{"compound": "a-HfO2 (6.7 OH/nm²)", "system": "tricarbonyl(trimethylenemethane)ruthenium adsorbed on a full inhibitor layer of acetylacetone (enol) (bound by Hacac + OH* → C5H7O2* + H2O; 3.3 per nm²), 1.19 nm² cell", "method": "transition-state theory on HSE06-D3(BJ)//r²SCAN+rVV10", "remark": "not checked against measurements; one patch of a glass that a learned potential made; with estimated vibrations", "150 °C rate constant for desorption as the intact molecule, as log10(k/s⁻¹)": 12.0}
{"compound": "amorphous-phase In2O3", "system": "O atom (bonded to 4 In at 2.17 to 2.27 Å), defect-free, quenched sample 4", "method": "LAK on r²SCAN geometries", "remark": "such values missed their lab check; a learned potential made the glass", "¹⁷O quadrupolar coupling constant C_Q [MHz]": 2.49}
{"compound": "amorphous Si3N4 with 4.3 NH2 and 4.3 NH per nm²", "system": "reaction N-H* + HfCp(NMe2)3 → N-Hf(C5H5)(NMe2)2* + HNMe2 (HfCp(NMe2)3 = (cyclopentadienyl)tris(dimethylamido)hafnium) at a full inhibitor layer of 2,2,6,6-tetramethyl-3,5-heptanedione (enol) (bound by Hthd + NH2* → C11H19O2* + NH3; 1.7 per nm²), 1.16 nm² cell", "method": "ωB97M-V//r²SCAN+rVV10", "remark": "not checked against measurements; from a constrained structure, not a true saddle; its edge-sharing tetrahedra may be unusually reactive; one patch of a glass that a learned potential made; the slab has a lower form", "apparent activation energy relative to the separated reactants [eV]": 6.35, "barrier height measured from the adsorbed state [eV]": 7.21, "ΔE_TS = E_TS(with inhibitor) − E_TS(without inhibitor), best site on each surface [eV]": 6.89}
{"compound": "ninth transition state in the aqueous cleavage of the Si-N bond of Si(NH2)3-NHSi(OH)3 (a cluster model of silicon nitride) by water (helped by H3PO4)", "system": "3 further explicit waters, etchant at 1 mol/L, associative path; at this point: H transfer", "method": "B3LYP-D4/C-PCM", "internuclear distance of the scissile Si–N bond to the leaving group [Å]": 2.003, "imaginary frequency magnitude [1/cm]": 941}